{"formula": "bilayer of GaSe-type GaInS2 (S-In-Ga-S from the bottom) on GaSe midway between AbbA BaaB and AbbA CbbC stacking", "case": "stacking listed bottom to top, anions in uppercase, layers strained to a common in-plane lattice constant", "xc": "r2SCAN+rVV10", "remark": "not checked against measurements", "relative stacking energy (reference: AbbA BaaB) [meV per unit cell]": 15.57, "distance from the top atomic plane of the lower layer to the bottom atomic plane of the upper layer [Å]": 3.308, "ΔV (top vacuum − bottom vacuum) [mV]": 333.8}